DFT results

Q: What does PBEsol give for Nb2SnBaO6 (space group P4/mmm, no. 123) ((001) biaxial strain, ε = -3%)?
A: The relative change in the (001) interplanar spacing is 1.982 %.